Computed values

With r2SCAN + T-matrix and Boltzmann transport, we obtain for aluminum substituting for boron (AlB) in zincblende BP (#216) (neutral defects at 1e20 cm⁻³) (remark: this method missed its lab check) a relative reduction in κ$_{ph}$ (300 K) of 52 % and an extra thermal resistivity at T = 300 K of 2.3 m K/kW. Calculations on the band of the antisymmetric N-H stretch of weakly hydrogen-bonded NH2 bonded to Si (4 modes per cell) at the reacting site after the step N-H* + MoF6 → N-MoF5* + HF on (0001)-oriented β-Si$_{3}$N$_{4}$ with 6.0 NH$_{2}$ and 6.0 NH surface species per nm² (1.5 nm² per periodic cell) with r2SCAN+rVV10 (remark: the product may have lower forms) yield an average length of the stretching bonds of 1.010 Å, an axial component of the bond's Cartesian interatomic force constant of 42.4 eV/Å² and a hydrogen-bond length from H to F or N of 2.34 Å. With HSE06, we obtain for polar orthorhombic (Pca21) Hf0.25Zr0.75O2 with Ce on 6.25% of the cation sites (stress-free, one quasi-random Zr23Hf7Ce2O64 cell) an ε$_{r}$^S (static, mean) of 25.0, a static dielectric constant along the long a axis at fixed strain of 21.3, a static dielectric constant along b at fixed strain of 26.8 and a clamped static relative permittivity along the polar axis c of 27.1. Calculations on the gas-phase dissociation CF3CF2CH3⁺ → CF3CF2CH2⁺ (rearranged) + H (parent molecule: 1,1,1,2,2-pentafluoropropane) with ωB97M-V//ωB97X-D3(BJ) (remark: not checked against measurements) yield a dissociation energy at 0 K of 1.11 eV. With rev-vdW-DF2, we obtain for F penetration into Ru(0001) (1.7 F atoms/nm², from its most stable site on the surface to that 2.15 to 4.3 Å deep) (remark: not checked against measurements) a zero-point-exclusive overall barrier height of 7.74 eV, a ZPE correction to E$_{a}$ of 0.05 eV and a prefactor of the rate constant at 300 °C of 4.2e+11 s⁻¹. Calculations on the etch step (*O)3SiF + CHF3(g) → (*O)2SiF2 + *OCHF2 (CHF3 breaking the Si-O back bond) on amorphous SiO$_{2}$ with a surface OH concentration of 4.1 × 10¹⁴ cm⁻² (central Si with r(Si–F) = 1.58 Å and r(Si–O) = 1.60, 1.61, 1.63 Å before reaction, scissile bond 1.63 Å, A$_{cell}$ = 1.45 nm²) with HSE06-D3(BJ)//r2SCAN+rVV10 (remark: r2SCAN+rVV10 missed its lab check on barriers; one patch of a glass that a learned potential made; one site of one small amorphous model; the reference surface relaxed to a lower form; the saddle may be that of another motion; the surface is metastable, as it has a lower form) yield an intrinsic activation barrier (referenced to the adsorbed reactants) of 2.52 eV, a TS energy relative to isolated reactants of 2.25 eV, an energy barrier for the reverse reaction of 3.58 eV and an effective activation energy E$_{a}$,eff (greatest rise from any state to any later state) of 2.52 eV. With rev-vdW-DF2, we obtain for the reaction Ir(MeCp)(cod)* → Ir(cyclo[CCH2CH2CHCHCH2CH2CH])(MeCp)* + H* on Ir(111) precovered with 5.6 NH per nm² (1.61 nm² cell, cod: 1,5-cyclooctadiene) (remark: this method missed its lab check on clean surfaces' barriers; the layer has a lower arrangement that the search missed; the search may have missed a lower arrangement of the layer; it binds differently on the clean surface; the clean surface's value is doubtful) a change in transition-state energy from the clean surface, with both energies relative to the gas of 1.05 eV. With PBEsol on r2SCAN+rVV10 geometries, we obtain for the 10-cation-layer free-standing (110) slab of NaCl-type MgO (Fm-3m) (cell: 2×2, cell area: 50 Å², H$_{2}$O uptake: 5 per face per cell) (remark: not checked against measurements; some molecules are loosely bound and turn easily; sensitive to the arrangement of H) an absolute vacuum-level difference between the two surfaces of 0.00 eV. Calculations on a metal with a share of the trapped electrons at interstitial H (charge -1; with two electrons trapped on metals) in amorphous mixed oxide of indium, gallium and zinc in the atomic proportions 5:1:3 with HSE06 ΔSCF on r2SCAN geometries (remark: not checked against measurements; a learned potential made the glass; most sites may ionize in a larger cell; most sites include a lasting rearrangement of the glass; most sites are probably less stable than at charge +1) yield a 1-sigma scatter of the Zn 2p core-electron binding energy shift (ΔCEBE) across 5 sites where the atom concerned is zinc of 0.12 eV. With ωB97M-V with measured sublimation enthalpies and rev-vdW-DF2's formation energy of the solid, we obtain for the reaction 1/2 [ScBr3]2(g) + 3 [AlI3]2(g) + 6 H2(g) → Al3Sc(s) + 3 AlBrI2(g) + 12 HI(g) (remark: this method missed its lab check) a reaction enthalpy ΔH at T = 298 K of 14.50 eV. Calculations on the hcp Ru(0001) / 3 atomic planes of Ta-terminated rock-salt TaN(111) / hcp Ru(0001) junction (listed from the bottom up, matched at 4:3:4 surface cells, strained by up to 0.3%, each crystal's close-packed rows turned from the last one's by 30° then 30°) with LAK + Landauer transport (remark: the same calculation in r2SCAN missed its lab check on sharp joins of pure metals; an idealized interface) yield a resistance–area product (RA) of 0.946 fΩ m², an average electron reflection coefficient of 61.2 % and an areal Landauer conductance of 0.6473 ×10¹⁵ S/m². Calculations on rhenium substituting for silicon (ReSi) in zincblende GeSi (#216) (ordered approximant, net defect charge -1 e, 1×10²⁶ defects/m³, e-ph scattering omitted) with r2SCAN + T-matrix and Boltzmann transport (remark: this method missed its lab check on dopants that give free carriers; the real, disordered material conducts heat much less well) yield a 200 K lattice thermal conductivity of 52.1 W/m-K, a 400 K lattice thermal conductivity of 32.3 W/m-K and a 600 K lattice thermal conductivity of 24.8 W/m-K. With r2SCAN on r2SCAN+rVV10 geometries, we obtain for a C atom (bonded to H and 2 C, and to Si of the surface) of intact adsorbed Pt(MeCp)Me3 on bare Si(100) p(2×2) surface with tilted dimers (surface coverage 0.85 nm⁻²) (remark: partly dissociated, with a bond stretched by over 18%; at best metastable, as a reacted form is lower) a ground-state Bader charge of C of -0.67 e, a net Bader charge of the core-ionized carbon atom, core-hole charge included of -1.40 e and a Bader electrons gained by the adsorbate upon core-hole creation (overestimates the charge transfer) of 0.25. With HSE06, we obtain for interstitial N in zinc-blende GaP (F-43m) (with the pure elements as reservoirs) (remark: a lower state may be missing; not checked against measurements) a defect formation energy E^f for a mid-gap Fermi level of 2.76 eV, a most stable charge state with the Fermi level at midgap of 0.00 e, a ΔE$_{f}$(q = +1) with the Fermi energy at the VBM of 2.30 eV, a ΔE$_{f}$(q = 0) with the Fermi energy at the VBM of 2.76 eV and a ΔE$_{f}$(q = -1) with the Fermi energy at the VBM of 4.20 eV. Calculations on a substrate-free HfO$_{2}$ film 5 cation layers thick, cut parallel to the (101) plane of the tetragonal P42/nmc crystal (bare slab, Miller indices for a 3.6 × 3.6 × 5.2 Å cell) with r2SCAN on r2SCAN+rVV10 geometries (remark: not checked against measurements; it may have no barrier to the lower form; only metastable) yield a surface energy γ (mean of both faces) of 1.32 J/m2, an E$_{rel}$ (reference: bulk monoclinic P21/c) of 514.6 meV per cation and an absolute vacuum-level difference between the two surfaces of 0.00 eV. With LC-ωPBE-D3(BJ)/SMD//B3LYP-D4, we obtain for OH⁻ attack on a GaCl$_{2}$(H$_{2}$O)-PH$_{2}$ cluster representing GaP with Ga–P bond rupture in aqueous medium (reactants plus 3 explicit H2O, etchant conc. 1 M, hydrolysis route) (remark: this method missed its lab check; the change with temperature is unreliable; the metal has fewer neighbors than in many solids, so may react far more easily than its film; the metal may hold too few waters; ωB97M-V's barriers on metals are below measured ones) a log10 of the pseudo-first-order Eyring rate constant per bond in s⁻¹ at 80 °C and 1 mol/L etchant of -3.7. With GGA-PBEsol, we obtain for random vacancies on the W sublattice of hexagonal WC (#187) (2.9 defects per 100 lattice sites, i.e. 6% of the W sublattice) a d$_{min}$(W–W) of 2.79 Å, a minimum W–C nearest-neighbor distance of 2.09 Å and a d$_{min}$(C–C) of 2.60 Å. Calculations on an O atom (bonded to 1 Ga and 3 Zn; 3.77 Å from the defect) at interstitial H (charge -1; as a hydroxyl; nearest metals In at 2.6 Å, Zn at 2.6 Å, Ga at 2.7 Å, Ga at 2.8 Å and In at 3.0 Å) in InGaZnO$_{4}$ in the amorphous state with r²SCAN (remark: such values missed their lab check; a learned potential made the glass; metals trap two of the electrons, and in HSE06 such forms are almost never as stable as charge +1; includes a lasting rearrangement of the glass) yield a ¹⁷O quadrupolar coupling constant C_Q of -3.90 MHz and a η (EFG) of 0.62. Calculations on the reaction SiMe3(NMe2) → SiMe3* + NMe2* (dissociative adsorption) on bare AlN(10$\bar{1}$0) facet (in-plane supercell area 0.93 nm²) with ωB97M-V//r2SCAN+rVV10 (remark: not checked against measurements) yield an E$_{ads}$ of the unreacted molecule (negative = bound) of -2.05 eV and an overall reaction energy, from the separated reactants to the product of -2.84 eV. Calculations on the reaction Hf(OtBu)4 → C16H35HfO4* + H* (by C-H scission; Hf(OtBu)4 = tetrakis(tert-butoxo)hafnium) on bare Cu(111) surface (in-plane cell area 1.48 nm²) with r2SCAN+rVV10 (remark: this method missed its lab check on barriers) yield a ΔE‡ (from the adsorbed state) of 1.27 eV and an E$_{TS}$ relative to the separated reactants of -0.35 eV. Calculations on BaZrO$_{3}$ perovskite (biaxially strained (111) film, ε = +2%, space group R$\bar{3}$c, pseudo-cubic frame with a ≤ b ≤ c) with PBEsol on r2SCAN+rVV10 geometries (remark: this method missed its lab check) yield an optical dielectric constant along the a axis of 4.95, a high-frequency dielectric constant along b of 4.95 and a c-axis electronic dielectric constant of 4.95. With ωB97M-V without VV10//ωB97X-D3(BJ), we obtain for gaseous MoClBr4 (name: tetrabromochloromolybdenum) a μ of 1.54 D. With ωB97M-V//ωB97X-D3(BJ), we obtain for gaseous Ir(hfac)(C2H4) (name: (ethylene)(hexafluoroacetylacetonato)iridium) an energy change on structural relaxation of the cation after vertical ionization of -0.12 eV and an E(anion, optimized) − E(anion, neutral geometry) of -0.53 eV. Calculations on the reaction Sn(CF3COO)2* + CF3COOH(g) → Sn(CF3COO)3* + H* (on O) at a top Sn atom (originally bonded to 5 O) on clean rutile SnO$_{2}$(110) surface (1.29 nm² slab cell) with rev-vdW-DF2//r2SCAN+rVV10 (remark: not checked against measurements; a state may be metastable; sensitive to the slab's thickness) yield a ΔE of ligand uptake of -1.26 eV. With HSE06, we obtain for oxygen substituting for nitrogen paired with interstitial fluorine (O$_\text{N}$–F$_\text{i}$) in GaN (charge +1, spin 1/2, about C1 symmetry, nucleus: Ga with 4 N at 1.94 Å, 1.94 Å from the atom with the most spin) (remark: this charge is never the stable one) a ⁶⁹Ga quadrupolar coupling constant C$_{Q}$ of 15.4 MHz, a quadrupole asymmetry parameter of 0.66, an integrated spin magnetization in the atom's Voronoi volume of -0.007 electrons, a l = 0 projected spin population in the atom's PAW sphere of -0.005 electrons, an atomic p spin population ρ$_{p}$ (PAW sphere) of -0.011 electrons and a d-orbital spin population in the atom's PAW sphere of 0.005 electrons. With LAK + Landauer transport, we obtain for interstitial O at the asymmetric 48.9° Σ51 (1 $\bar{4}$ 0)/($\bar{1}$0 $\bar{2}$ 7) grain boundary in bcc Mo (stability rank 102 (of 121 sites, from the most stable down) by ML interatomic potential, 0.81 solute atoms per nm² of area) (remark: the same calculation in r2SCAN missed its lab check on pure metals' clean boundaries) a RA_doped − RA_clean of 0.056 fΩ m², a resistance–area product (RA) of 1.12 fΩ m², a R̄ (incident from (1 $\bar{4}$ 0) grain) of 57.7 %, a R̄ (incident from ($\bar{1}$0 $\bar{2}$ 7) grain) of 55.7 % and an areal Landauer conductance of 0.5055 ×10¹⁵ S/m². With r2SCAN+rVV10//rev-vdW-DF2, we obtain for the surface reaction SiO_ads → O_ads + Si_ads on the mixed Co–Si termination of CoSi(100) (remark: not checked against measurements; the slab's lower magnetic state isn't used) a surface reaction energy ΔE, each adsorbate in its own cell of 0.56 eV. With B2GP-PLYP-D3(BJ)//ωB97X-D3(BJ), we obtain for the gas-phase ion-pair formation e⁻ + InMe3(CO) → InMe2(CO)⁺ + CH3⁻ + e⁻ (remark: not checked against measurements) a thermodynamic energy threshold E$_{thr}$ at 0 K of 8.27 eV. With DD-r2SCAN, we obtain for interstitial hydrogen (H$_\text{i}$) in ZnO (most favourable atomic arrangement for each defect charge) (remark: not checked against measurements) a relaxation volume (charge state +1, electron reservoir at the VBM) of 8.9 Å^3, a defect relaxation volume in charge state +1 at E$_{F}$ = E$_{CBM}$ of 11.3 Å^3, a rate of change of the formation energy with equibiaxial tensile strain in (001), charge +1, Fermi level at the top of the valence band of -94 meV/% and a dE_f/dε (uniaxial stress ∥ [100], tensile ε > 0, q = +1, E$_{F}$ = E$_{VBM}$) of -26 meV/%. Calculations on an O atom (bonded to 1 In and 2 Ga; 3.27 Å from the defect) at interstitial H (charge -1; as H on metal; nearest metals Ga at 1.6 Å, In at 1.9 Å, Ga at 2.7 Å, Zn at 3.1 Å and Ga at 3.2 Å) in amorphous mixed oxide of indium, gallium and zinc in the atomic proportions 2:2:1 with r²SCAN (remark: such values missed their lab check; a learned potential made the glass; usually not the lowest form at this charge; the sign means little, as η is near 1) yield a ¹⁷O quadrupolar coupling constant C_Q of 4.55 MHz and a η (EFG) of 0.96. Calculations on the molecular O$_{2}$ interstitial defect in amorphous InZnO (In/Zn = 2/1) (site by a void, relaxed structure for q = 0: triplet O$_{2}$, zero metal coordination on each O) with DD-PBE0 (remark: a learned potential made the glass; not checked against measurements, and a related check on crystals missed; one site in one model) yield a charge-state transition level (0/2-) under the CBM of 0.93 eV, a charge-state transition level (0/1-) under the CBM of 1.05 eV and a charge-state transition level (1-/2-) under the CBM of 0.82 eV. With GGA-PBEsol, we obtain for [1$\bar{2}$10]-tilt (10$\bar{1}$3) symmetric grain boundary in hexagonal close-packed rhenium (remark: the same calculation in r2SCAN missed its lab check) a GB energy of 0.597 J/m2.